Formula; System; Theory; Remark; Result
ZrCp(NMe2)3 adsorbed on bare α-quartz SiO2(0001), closed by siloxane bridges; coverage 0.70 per nm², intact; r2SCAN+rVV10; -; "net Bader charge of the adsorbate 0.03 e; adsorbate-induced shift of the vacuum level -0.01 eV"
CH3NC on Al/Co-terminated CoAl(110); -; rev-vdW-DF2; -; "net Bader charge of the adsorbate -0.65 e; ΔΦ upon adsorption (1 adsorbate per 0.91 nm²) -0.82 eV; largest harmonic frequency of the adsorbed species 3019 cm^-1"
Al(CH3)F(ads) on Mo(111); -; rev-vdW-DF2; some starts fell apart, so it may be short-lived; "net Bader charge of the adsorbate -0.11 e; ΔΦ upon adsorption (1 adsorbate per 1.2 nm²) -0.08 eV; largest harmonic frequency of the adsorbed species 2949 cm^-1"
trisilylamine adsorbed on bare monoclinic ZrO2(-111); molecularly adsorbed at 0.75 per nm²; r2SCAN+rVV10; at best metastable, as a reacted form is lower in r2SCAN+rVV10; "net Bader charge of the adsorbate 0.16 e; adsorbate-induced shift of the vacuum level 0.22 eV"
atomic N adsorbed on Ni-terminated δ-Ni2Si(100) (axes b < a < c); -; rev-vdW-DF2; -; "net Bader charge of the adsorbate -1.41 e; ΔΦ upon adsorption (1 adsorbate per 1.05 nm²) 0.10 eV; largest harmonic frequency of the adsorbed species 558 cm^-1"
BF(ads) on Rh(111); -; rev-vdW-DF2; -; "net Bader charge of the adsorbate 0.18 e; ΔΦ upon adsorption (1 adsorbate per 1.01 nm²) 0.21 eV; largest harmonic frequency of the adsorbed species 1262 cm^-1"
Hf(NMe2)4 adsorbed on fluorinated anatase TiO2(101), with 5.2 terminal F and 5.2 bridging F per nm²; molecularly adsorbed at 0.86 per nm²; r2SCAN+rVV10; "the gap nearly closes, so it's sensitive to the cell and method; at best metastable, as a reacted form is lower in r2SCAN+rVV10"; "net Bader charge of the adsorbate 0.96 e; adsorbate-induced shift of the vacuum level -2.49 eV; unsigned net spin moment of the adsorbate by Hirshfeld population analysis 0.98 μB"
In(acac)3 adsorbed on hydroxylated wurtzite ZnO(0001), with 5.6 bridging OH per nm²; molecularly adsorbed at 0.69 per nm²; r2SCAN+rVV10; "partly dissociated, with a bond stretched by over 18%; the slab has an unscreened polarization field; a bond of the surface opens"; "net Bader charge of the adsorbate -0.09 e; adsorbate-induced shift of the vacuum level 0.57 eV"
adsorbed CCHCHCHCC on Al-terminated Al3Ti(110); -; rev-vdW-DF2; -; "net Bader charge of the adsorbate -4.70 e; ΔΦ upon adsorption (1 adsorbate per 1.4 nm²) -0.14 eV; largest harmonic frequency of the adsorbed species 3026 cm^-1"
CH3CCH3 adsorbed on Si-terminated C54-TiSi2(111); -; rev-vdW-DF2; -; "net Bader charge of the adsorbate -1.03 e; ΔΦ upon adsorption (1 adsorbate per 1.36 nm²) -0.11 eV; largest harmonic frequency of the adsorbed species 2992 cm^-1"
CO adsorbed at the bare (010) face of β-Ga2O3; molecularly adsorbed at 0.73 per nm²; r2SCAN+rVV10; "the surface is metastable, as it has a lower form; a bond of the surface opens"; "net Bader charge of the adsorbate 0.09 e; adsorbate-induced shift of the vacuum level 0.07 eV"
H2S adsorbed on AlN(0001), with NH2 on three in four of the top Al atoms and NH3 on the rest; coverage 1.00 per nm², intact; r2SCAN+rVV10; the slab has an unscreened polarization field; "net Bader charge of the adsorbate -0.04 e; adsorbate-induced shift of the vacuum level 0.28 eV"
octafluorocyclobutane adsorbed on bare amorphous InGaZnO4; molecularly adsorbed at 0.86 per nm²; r2SCAN+rVV10; one small patch, and a learned potential made the glass; "net Bader charge of the adsorbate -0.07 e; adsorbate-induced shift of the vacuum level -0.20 eV"
iridium acetylacetonate Ir(acac)3 on iridium (111) precovered with oxygen at 5.0 atoms/nm²; 1.61 nm² cell, acac: acetylacetonate; rev-vdW-DF2; -; "net Bader charge of the adsorbate 0.15 e; adsorption-induced work function change -1.96 eV; largest harmonic frequency of the adsorbed species 3110 cm^-1"
Mo(C6H6)2 adsorbed on Si-terminated tetragonal MoSi2(112) precovered with 15.7 Si per nm²; 1.65 nm² cell; rev-vdW-DF2; "the search may have missed a lower arrangement of the layer; the layer is metastable"; "net Bader charge of the adsorbate 0.33 e; adsorption-induced work function change -1.16 eV; largest harmonic frequency of the adsorbed species 3094 cm^-1"
Mo(HN(CH3)2)(N(CH3)2)2(NH) adsorbed on Mo/N-terminated β-Mo2N(001); -; rev-vdW-DF2; -; "net Bader charge of the adsorbate -0.66 e; ΔΦ upon adsorption (1 adsorbate per 1.62 nm²) -1.31 eV; largest harmonic frequency of the adsorbed species 3339 cm^-1"
Ni(dmap)2 adsorbed on Al/Ni-terminated NiAl(110) precovered with 12.2 Al per nm²; 1.64 nm² cell, dmap: 1-dimethylamino-2-propoxide; rev-vdW-DF2; -; "net Bader charge of the adsorbate -0.21 e; adsorption-induced work function change -1.29 eV; largest harmonic frequency of the adsorbed species 3069 cm^-1"
thiophene adsorbed on bare Si(100), with buckled dimers (p(2×2)); coverage 0.85 per nm², intact; r2SCAN+rVV10; some Bader basins are ill defined; net Bader charge of the adsorbate -2.41 e
C2H6 on O-precovered Ru(0001) (11.8 O/nm²); surface cell area 1.02 nm²; rev-vdW-DF2; -; "net Bader charge of the adsorbate 0.01 e; adsorption-induced work function change -0.11 eV; largest harmonic frequency of the adsorbed species 3015 cm^-1"
BF3 on an initially clean (100) surface of MgO; molecularly adsorbed at 0.71 per nm²; r2SCAN+rVV10; -; "net Bader charge of the adsorbate -0.14 e; adsorbate-induced shift of the vacuum level 0.71 eV"
adsorbed CH2CH on Si-terminated TaSi2(10-12); -; rev-vdW-DF2; -; "net Bader charge of the adsorbate -1.25 e; ΔΦ upon adsorption (1 adsorbate per 1.53 nm²) -0.30 eV; largest harmonic frequency of the adsorbed species 3043 cm^-1"
pyrrole adsorbed on bare α-Al2O3(0001); molecularly adsorbed at 0.73 per nm²; r2SCAN+rVV10; -; "net Bader charge of the adsorbate 0.04 e; adsorbate-induced shift of the vacuum level -0.20 eV"
SiH4 on the bare Y2O3(111) surface, bixbyite structure; molecularly adsorbed at 0.52 per nm²; r2SCAN+rVV10; -; "net Bader charge of the adsorbate 0.02 e; adsorbate-induced shift of the vacuum level 0.50 eV"
hexafluorobutadiene adsorbed on bare cubic TaN(100), distorted; molecularly adsorbed at 0.65 per nm²; r2SCAN+rVV10; "the thin slab distorts; the surface is metastable, as it has a lower form; at best metastable, as a reacted form is lower in r2SCAN+rVV10"; "net Bader charge of the adsorbate -1.34 e; work function change upon adsorption 0.71 eV"